First-principles data

DFT-PBEsol run on BaCa3MgTe5 [Cm] finished: ρ_calc = 4.759 g/cm³, mean nearest-neighbour distance = 3.091 Å, lattice parameter along the a axis = 14.88 Å, b = 4.470 Å, unit-cell parameter c = 11.05 Å, β (conventional cell) = 119.2 °